gaseous Mo(O)Et⁺ (singlet, rearranged, cation of: ethyloxomolybdenum) was studied in r²SCAN-D4//ωB97X-D3(BJ) (remark: a ground state's spin is unsure), where its electronic energy difference (triplet minus singlet) equals -0.10 eV.
Within PBE0-D3(BJ)//ωB97X-D3(BJ), gaseous Pd(O2CH)⁻ (singlet, rearranged, anion of: (formato)palladium) is found to have an electronic energy difference (triplet minus singlet) of 0.43 eV.
gaseous Mo(EtCp)(CO)2⁻ (singlet, anion of: dicarbonyl(ethylcyclopentadienyl)molybdenum) was studied in ωB97M-V//ωB97X-D3(BJ), where its electronic energy difference (triplet minus singlet) equals 0.22 eV.
gaseous TeOCl⁻ (singlet, anion of: chlorooxotellurium) was studied in PBE0-D3(BJ)//ωB97X-D3(BJ) (remark: a ground state's spin is unsure), where its electronic energy difference (triplet minus singlet) equals 0.06 eV.
gaseous IrF2Cl2⁺ (singlet, cation of: dichlorodifluoroiridium) was studied in r²SCAN-D4//ωB97X-D3(BJ) (remark: a ground state's spin is unsure), where its electronic energy difference (triplet minus singlet) equals -0.06 eV and its singlet → quintet electronic energy change ΔE equals 0.03 eV.
gaseous MoCp(CO)(NO) (name: carbonyl(cyclopentadienyl)(nitrosyl)molybdenum) was studied in ωB97M-V//ωB97X-D3(BJ), where its electronic energy difference (triplet minus singlet) equals 0.20 eV.
Within ωB97M-V//ωB97X-D3(BJ), gaseous PtCl3⁻ (singlet, anion of: platinum trichloride) is found to have an electronic energy difference (triplet minus singlet) of 0.39 eV.
Within PBE0-D3(BJ)//ωB97X-D3(BJ), gaseous FeI(CO)4⁺ (singlet, cation of: tetracarbonyliodoiron) is found to have an electronic energy difference (triplet minus singlet) of 0.33 eV and a singlet → quintet electronic energy change ΔE of 0.49 eV.
Within B2GP-PLYP-D3(BJ)//ωB97X-D3(BJ), gaseous PBr2⁻ (singlet, anion of: phosphorus dibromide) is found to have an electronic energy difference (triplet minus singlet) of 0.23 eV.
gaseous PtF3⁻ (singlet, anion of: platinum trifluoride) was studied in r²SCAN-D4//ωB97X-D3(BJ), where its electronic energy difference (triplet minus singlet) equals 0.27 eV.
gaseous Rh(NH2)(OAc)2 (name: bis(acetato)(amido)rhodium) was studied in B2GP-PLYP-D3(BJ)//ωB97X-D3(BJ), where its electronic energy difference (triplet minus singlet) equals 0.43 eV.
Within r²SCAN-D4//ωB97X-D3(BJ), gaseous ZrCpF2⁻ (singlet, anion of: (cyclopentadienyl)difluorozirconium) is found to have an electronic energy difference (triplet minus singlet) of 0.07 eV.
gaseous OsOF2 (name: difluorooxoosmium) was studied in B2GP-PLYP-D3(BJ)//ωB97X-D3(BJ), where its electronic energy difference (triplet minus singlet) equals 0.25 eV.
gaseous NBr2⁺ (singlet, cation of: nitrogen dibromide) was studied in PBE0-D3(BJ)//ωB97X-D3(BJ), where its electronic energy difference (triplet minus singlet) equals 0.19 eV.
Within PBE0-D3(BJ)//ωB97X-D3(BJ), gaseous Zn(NHtBu)⁺ (singlet, cation of: (tert-butylamido)zinc) (remark: the ion is at best metastable) is found to have an electronic energy difference (triplet minus singlet) of 0.14 eV.
Within r²SCAN-D4//ωB97X-D3(BJ), gaseous LaI2⁻ (singlet, anion of: lanthanum diiodide) is found to have an electronic energy difference (triplet minus singlet) of 0.06 eV.
gaseous MoCpH(CO) (name: carbonyl(cyclopentadienyl)hydridomolybdenum) was studied in r²SCAN-D4//ωB97X-D3(BJ), where its electronic energy difference (triplet minus singlet) equals 0.12 eV and its singlet → quintet electronic energy change ΔE equals 0.13 eV.
gaseous CrOBr3⁺ (singlet, cation of: tribromooxochromium) was studied in B2GP-PLYP-D3(BJ)//ωB97X-D3(BJ) (remark: a ground state's spin is unsure), where its electronic energy difference (triplet minus singlet) equals 3.29 eV.
Within B2GP-PLYP-D3(BJ)//ωB97X-D3(BJ), gaseous In(NMe2)2⁺ (singlet, cation of: bis(dimethylamido)indium) (remark: a ground state's spin is unsure) is found to have an electronic energy difference (triplet minus singlet) of 0.23 eV.
Within r²SCAN-D4//ωB97X-D3(BJ), gaseous TiF2(NH2)⁻ (singlet, anion of: amidodifluorotitanium) (remark: a ground state's spin is unsure) is found to have an electronic energy difference (triplet minus singlet) of 0.02 eV.
Within PBE0-D3(BJ)//ωB97X-D3(BJ), gaseous PtH⁺ (singlet, cation of: platinum monohydride) (remark: the ion may have a lower form) is found to have an electronic energy difference (triplet minus singlet) of 0.14 eV.
Within B2GP-PLYP-D3(BJ)//ωB97X-D3(BJ), gaseous Zr(NMe2)(OH) (name: (dimethylamido)(hydroxo)zirconium) (remark: a ground state's spin is unsure) is found to have an electronic energy difference (triplet minus singlet) of 0.02 eV.
gaseous CrF5⁺ (singlet, in loosely held pieces, cation of: chromium pentafluoride) was studied in B2GP-PLYP-D3(BJ)//ωB97X-D3(BJ) (remark: a ground state's spin is unsure), where its electronic energy difference (triplet minus singlet) equals 0.00 eV.
gaseous Ru(NH2)3⁺ (singlet, cation of: triamidoruthenium) was studied in PBE0-D3(BJ)//ωB97X-D3(BJ) (remark: a ground state's spin is unsure), where its electronic energy difference (triplet minus singlet) equals -0.06 eV.
Within ωB97M-V//ωB97X-D3(BJ), gaseous HfI(NMe2) (name: (dimethylamido)iodohafnium) is found to have an electronic energy difference (triplet minus singlet) of 0.58 eV.
gaseous Pd(OH)⁻ (singlet, anion of: hydroxopalladium) was studied in PBE0-D3(BJ)//ωB97X-D3(BJ), where its electronic energy difference (triplet minus singlet) equals 0.37 eV.
Within B2GP-PLYP-D3(BJ)//ωB97X-D3(BJ), gaseous RuI4 (name: ruthenium tetraiodide) is found to have an electronic energy difference (triplet minus singlet) of 0.62 eV and a singlet → quintet electronic energy change ΔE of 0.67 eV.
Within PBE0-D3(BJ)//ωB97X-D3(BJ), gaseous Cu(NMe2)2⁺ (singlet, cation of: bis(dimethylamido)copper) (remark: a ground state's spin is unsure) is found to have an electronic energy difference (triplet minus singlet) of 0.05 eV.
gaseous OsOCl2 (name: dichlorooxoosmium) was studied in B2GP-PLYP-D3(BJ)//ωB97X-D3(BJ), where its electronic energy difference (triplet minus singlet) equals 0.36 eV.
gaseous TaCl2(NMe2) (name: dichloro(dimethylamido)tantalum) was studied in ωB97M-V//ωB97X-D3(BJ) (remark: a ground state's spin is unsure; spin-contaminated), where its electronic energy difference (triplet minus singlet) equals 0.11 eV.
gaseous CHF=CF⁺ (singlet, cation of: 1,2-difluorovinyl radical) was studied in PBE0-D3(BJ)//ωB97X-D3(BJ) (remark: a ground state's spin is unsure), where its electronic energy difference (triplet minus singlet) equals 0.11 eV.
Within ωB97M-V//ωB97X-D3(BJ), gaseous PtO(OH)⁺ (singlet, cation of: hydroxooxoplatinum) (remark: the triplet is spin-contaminated, so the true gap may differ much) is found to have an electronic energy difference (triplet minus singlet) of 0.20 eV.